At the HSE06 on r²SCAN geometries level, a Ga atom (bonded to 5 O; 3.52 Å from the defect) at interstitial H (charge -1; as a hydroxyl; nearest metals Zn at 2.6 Å, Zn at 2.7 Å, In at 2.7 Å, In at 2.9 Å and Zn at 3.4 Å) in amorphous InGaZnO4 (remark: such values missed their lab check; a learned potential made the glass; it may ionize in a larger cell; metals trap two of the electrons, and in HSE06 such forms are almost never as stable as charge +1) shows a ⁷¹Ga C_Q of 17.2 MHz.